DFT results

the Wulff shape of monoclinic (P21/c) HfO2, with water at a chemical potential of -1.0 eV from a free molecule's energy at 0 K, built from the faces (-101), (-111), (001), (010), (011), (100), (101), (110), (111); r2SCAN+rVV10 (remark: not checked against measurements); proportion of the surface exposed as (101) faces: 2 %